Computed values

compound; symmetry; functional; elastic constant C44 [GPa]; Poisson's ratio (Hill average); longitudinal speed of sound in a polycrystal [km/s]; transverse speed of sound in a polycrystal [km/s]; elastic Debye temperature [K]
CrRu3; Pm-3m; r²SCAN; 229.9; 0.272; 6.983; 3.907; 548.9
Co3Zn2Ge; P-3m1; PET-OMat-S (machine-learned potential); 67.49; 0.305; 5.535; 2.932; 428.1